Computed values

| formula | symmetry | case | method | remark | result |
|---|---|---|---|---|---|
| rhombohedral perovskite LaAlO3 | - | N-for-O substitution, in its lowest form at each charge | HSE06 | rough, as the host's stress is far from linear; not checked against measurements | change in formation energy at a hydrostatic volume change of -1.5% (charge +3, Fermi level at the valence band top) 256 meV; change in formation energy at a hydrostatic volume change of +1.5% (charge +3, Fermi level at the valence band top) -258 meV; change in formation energy at +2% biaxial strain in the (001) plane (charge +3, Fermi level at the valence band top) -402 meV; change in formation energy at -1% strain under uniaxial stress along [100] in the most favourable orientation (charge +3, Fermi level at the valence band top) 260 meV; change in formation energy at +1% strain under uniaxial stress along [100] in the most favourable orientation (charge +3, Fermi level at the valence band top) -2 meV |
| gaseous bis(dimethylamino)silane (SiH2(NMe2)2) | - | N atom (bonded to 2 C and Si; one of 2 alike), isolated molecule | r2SCAN ΔSCF on r2SCAN+rVV10 geometries | - | core-level N 1s binding energy (from the vacuum level, calibrated to one measured line) 403.99 eV; core-level N 1s binding-energy shift (relative to N bonded to 3 H in gaseous NH3) -1.53 eV; initial-state part of the N 1s shift (relative to N bonded to 3 H in gaseous NH3) 0.11 eV; final-state (screening) part of the N 1s shift (relative to N bonded to 3 H in gaseous NH3) -1.64 eV |
| layered hexagonal (held flat) Zn0.67Mg0.33O with Na on 4.17% of the cation sites and compensating vacancies on 2.08% of the O sites | - | stress-free, one quasi-random Zn30Mg16Na2O47 cell | LDA | not checked against measurements | lattice constant a 3.427 Å; lattice constant c 4.286 Å |
| Pd | Fm-3m, #225 | bound vacancy–oxygen pair, vacancies in equilibrium, under 1 bar each of H2O and H2, if no compound forms | RPBE on rescaled r2SCAN geometries | not checked against measurements; run without spin, though r2SCAN would give the crystal moments | log10 of the solubility in O atoms per host atom (100 °C) -47.0; log10 of the solubility in O atoms per host atom (400 °C) -26.5; log10 of the solubility in O atoms per host atom (800 °C) -16.9 |
| K | Cmcm, #63 | r2SCAN structure, axes a < b < c | PBEsol | in the main functional it relaxed into a higher symmetry | mean Fermi velocity 7.86 ×10⁵ m/s |
| interface-adjacent H interstitial in the Al2O3/GaN(0001) heterostructure | - | 0.8 Å into the GaN from interface 2, the N face, (000-1), of GaN against Al2O3, bonded to 1 N at charge +1, bonded to 3 Al at charge -1 | HSE06 | one site in one model | net spin moment (charge state +1) 0.00 μB; length of the H atom's shortest bond, to N (charge state +1) 1 Å; intrinsic atomic orbital (IAO) charge of the H atom (charge state +1) 0.25 e |
| ordered Hf0.5Zr0.5O2 | Pc, #7 | O vacancy, an ordered alloy, in its lowest form at each charge | DD-r2SCAN | not checked against measurements | lowest principal value of the elastic dipole (positive if it expands the crystal) (charge +2, Fermi level at the valence band top) -5.3 eV; middle principal value of the elastic dipole (positive if it expands the crystal) (charge +2, Fermi level at the valence band top) 3.7 eV; highest principal value of the elastic dipole (positive if it expands the crystal) (charge +2, Fermi level at the valence band top) 5.1 eV |
| Σ51 (551)[1-10] symmetric tilt grain boundary in rock-salt TaC | - | - | r2SCAN | - | radius of the largest interstitial hole, to the nearest nucleus 2.12 Å |
| a-In–Ga–Zn–O with cation ratio In:Ga:Zn = 4:2:3 | - | Ga atom (bonded to 4 O; 3.72 Å from the defect) at interstitial H (charge +1; as a hydroxyl; nearest metals Zn at 2.3 Å, Zn at 2.4 Å, In at 2.7 Å, In at 2.8 Å and Ga at 2.9 Å) | r2SCAN | such values missed their lab check; a learned potential made the glass; the structure isn't a minimum in HSE06; includes a lasting rearrangement of the glass | quadrupole coupling C_Q of ⁷¹Ga -9.6 MHz; field-gradient asymmetry η 0.67 |
| AlH2(dmap) adsorbed on Cu(111) | - | dmap: 1-dimethylamino-2-propoxide | optB88-vdW//rev-vdW-DF2 | the same calculation in rev-vdW-DF2 missed its lab check on binding energies; some starts fell apart, so it may be short-lived | harmonic free energy of adsorption at 10 Pa (200 °C) -0.26 eV; harmonic free energy of adsorption at 10 Pa (300 °C) 0.01 eV; harmonic free energy of adsorption at 10 Pa (400 °C) 0.28 eV |
| (2×1)-reconstructed Ge(100) surface with each dimer atom capped by one H | - | surface Ge atom (bonded to 3 Ge, and to Hf of the adsorbate; 0.2 Å above the adsorbate-free surface's top heavy atom) beside the adsorbed product of the step Ge-H* + Hf(NMe2)4 → Ge-Hf(NMe2)3* + HNMe2, coverage 0.78 per nm² | PBEsol ΔSCF on r2SCAN+rVV10 geometries | its lab check passed, but had no case like this; a 3p hole stands in for the 3d one; the product may have lower forms | core-level Ge 3d5/2 binding energy (from the vacuum level of the adsorbate-free surface, calibrated to one measured line) 33.35 eV; core-level Ge 3d5/2 binding-energy shift (relative to the substrate's own line) -0.35 eV |
| gas-phase reaction CH3C(CH2)OH → CH2C(CH2)OH + H | - | - | optB88-vdW//PBE0-D3(BJ) | not checked against measurements | reaction enthalpy at 298 K 365.1 kJ/mol |